First-principles data

DD-RSH-CAM predicts that palladium substituting for aluminum in rhombohedral LAO (remark: less sure for a partly filled d or f shell; r2SCAN misplaces the host's 4f levels; the host's gap may be too wide) has a transition level ε(3-/-) measured from the VBM of 5.19 eV and a transition level ε(3-/-) measured down from the CBM of 1.23 eV.